DFT results

- molybdenum silicide MoSi in Cmcm, orthorhombic: GGA-PBEsol electronic density of states near the Fermi level (within about 0.2 eV) 0.497 states/eV per atom, average vF 3.413 10⁵ m/s, direction-averaged ωp 3.537 eV, orientation-averaged ρλ product 16.37 10⁻¹⁶ Ω m²
- MgIrZn2 in P4/mmm: HISS electronic density of states near the Fermi level (within about 0.2 eV) 0.324 states/eV per atom, average vF 7.671 10⁵ m/s
- cubic V₃Si, uniaxial strain ∥ [110]: -3%: r²SCAN+D3(BJ)-ATM electronic density of states near the Fermi level (within about 0.2 eV) 1.221 states/eV per atom, E_strained − E_unstrained 3.364 meV atom⁻¹, uniaxial stress (+ tensile, − compressive) -4.567 GPa
- ZrTiZn intermetallic in P4/nmm, tetragonal: DFT-LDA electronic density of states near the Fermi level (within about 0.2 eV) 1.174 states/eV per atom
- rubidium platinum fluoride RbPtF₆ in R-3m, rhombohedral: HSE (remark: doubtful: the cell's symmetry or starting geometry may have kept it from a lower structure) electronic density of states near the Fermi level (within about 0.2 eV) 0.837 states/eV per atom
- tantalum vanadium silicide TaV₂Si₆ in C222, orthorhombic: optB88-vdW electronic density of states near the Fermi level (within about 0.2 eV) 0.494 states/eV per atom
- TiCoPtGa intermetallic in I-4m2, tetragonal: DFT-LDA electronic density of states near the Fermi level (within about 0.2 eV) 0.448 states/eV per atom, average vF 2.204 10⁵ m/s
- Mo2Si in I4/mcm, +5.4% shear strain between [100] and [001]: HSE electronic density of states near the Fermi level (within about 0.2 eV) 0.597 states/eV per atom, E_strained − E_unstrained 19.29 meV atom⁻¹, shear stress σs 8.300 GPa
- Ta2Pd in P4/nmm, +1.5% shear strain between [001] and [100]: r²SCAN+D3(BJ) electronic density of states near the Fermi level (within about 0.2 eV) 0.771 states/eV per atom, E_strained − E_unstrained 1.111 meV atom⁻¹, shear stress σs 1.425 GPa
- lanthanum zirconium scandium germanide La₂ZrScGe₂ in Immm, orthorhombic, pressurized to 2 GPa: r²SCAN+D3(BJ)-ATM electronic density of states near the Fermi level (within about 0.2 eV) 1.187 states/eV per atom
- La₆In₂NO in Fm-3m, cubic, using the La₆Al₂NO cell parameters: r²SCAN (remark: doubtful) electronic density of states near the Fermi level (within about 0.2 eV) 0.472 states/eV per atom
- ruthenium silicide Ru₂Si in Fm-3m, cubic, pressurized to 8 GPa: GGA-PBEsol electronic density of states near the Fermi level (within about 0.2 eV) 1.046 states/eV per atom, average vF 5.200 10⁵ m/s
- HgInPTe in R3m, rhombohedral: WC electronic density of states near the Fermi level (within about 0.2 eV) 0.039 states/eV per atom
- Al2Sn2Se3S in Fmm2: HISS electronic density of states near the Fermi level (within about 0.2 eV) 0.224 states/eV per atom
- Ca₄MgAg intermetallic in P4/mmm, tetragonal: r²SCAN-L electronic density of states near the Fermi level (within about 0.2 eV) 0.969 states/eV per atom
- silver copper chloride AgCuCl₆ in R-3, rhombohedral: HSE (remark: doubtful: a missing or small moment may come from starting with too little spin, or none) electronic density of states near the Fermi level (within about 0.2 eV) 0.327 states/eV per atom
- hafnium rhenium boride HfReB₂ in Amm2, orthorhombic: rev-vdW-DF2 electronic density of states near the Fermi level (within about 0.2 eV) 0.433 states/eV per atom, average vF 4.318 10⁵ m/s
- Y₂Sc₂Se₃S in Pm, monoclinic, -3% (001) biaxial strain: HSE electronic density of states near the Fermi level (within about 0.2 eV) 0.166 states/eV per atom, E_strained − E_unstrained 18.46 meV atom⁻¹, mean in-plane normal stress in the tension-positive convention -4.749 GPa
- Cu2CdPbS2Se2 in Fmm2: GGA-PBEsol electronic density of states near the Fermi level (within about 0.2 eV) 0.272 states/eV per atom, Hill-averaged shear modulus GH 18.71 GPa, polycrystalline Young's modulus (Hill) 51.08 GPa, ν_VRH 0.365, polycrystalline longitudinal elastic wave velocity vl 3.829 km s⁻¹, vt (polycrystal) 1.764 km s⁻¹
- SrFe₂PAs in I4mm, tetragonal: TM electronic density of states near the Fermi level (within about 0.2 eV) 0.564 states/eV per atom
- lead selenide Pb₃Se₄ in C2/m, monoclinic, using the Sn₃Se₄ cell parameters: HSE12s+SOC electronic density of states near the Fermi level (within about 0.2 eV) 0.373 states/eV per atom
- Mg3Cu2 in P-3m1, on the lattice of Mg3Zn2: r²SCAN electronic density of states near the Fermi level (within about 0.2 eV) 0.465 states/eV per atom, direction-averaged ωp 7.098 eV, Drude plasma frequency for light polarized in the basal plane 6.984 eV, intraband plasma frequency ωp (E ∥ c) 7.320 eV, orientation-averaged ρλ product 9.239 10⁻¹⁶ Ω m², basal-plane ρλ 9.806 10⁻¹⁶ Ω m²
- LaLi4Ag2 in I4/mmm, on the lattice of LaPd4Ag2: SCAN electronic density of states near the Fermi level (within about 0.2 eV) 0.564 states/eV per atom
- Nb₄InC₂Te in P-6m2, hexagonal: r²SCAN electronic density of states near the Fermi level (within about 0.2 eV) 0.486 states/eV per atom
- titanium copper boride TiCuB in Cmcm, orthorhombic: r²SCAN+D3(BJ) electronic density of states near the Fermi level (within about 0.2 eV) 0.322 states/eV per atom
- chromium iridium selenide CrIrSe in Cmcm, orthorhombic, using the CrIrTe cell parameters: vdW-DF2 electronic density of states near the Fermi level (within about 0.2 eV) 0.448 states/eV per atom
- Cd2Ge in Fm-3m: GGA-PBEsol electronic density of states near the Fermi level (within about 0.2 eV) 0.247 states/eV per atom, average vF 9.458 10⁵ m/s, Hill-averaged shear modulus GH 11.10 GPa, polycrystalline Young's modulus (Hill) 31.25 GPa, elastic stiffness constant C11 68.78 GPa, elastic stiffness constant C12 50.09 GPa
- D022-MgAl₃: AM05 electronic density of states near the Fermi level (within about 0.2 eV) 0.386 states/eV per atom, average vF 12.17 10⁵ m/s
- Sc2HfIr2 in P-3m1, +1.5% uniaxial strain along [11-20]: HSE12s electronic density of states near the Fermi level (within about 0.2 eV) 0.550 states/eV per atom, E_strained − E_unstrained 1.887 meV atom⁻¹, uniaxial stress (+ tensile, − compressive) 1.954 GPa
- NbAu₄ intermetallic in I4/m, tetragonal: r²SCAN electronic density of states near the Fermi level (within about 0.2 eV) 0.844 states/eV per atom
- Gd₂MnFe₂ intermetallic in Immm, orthorhombic, pressurized to 5 GPa: PBEsol+SOC electronic density of states near the Fermi level (within about 0.2 eV) 1.068 states/eV per atom, highest spin magnetic moment among all atomic sites 6.848 μB, magnitude of the largest atomic orbital magnetic moment 0.020 μB
- vanadium tungsten nitride VW₂N₃ in R32, rhombohedral: LAK electronic density of states near the Fermi level (within about 0.2 eV) 0.536 states/eV per atom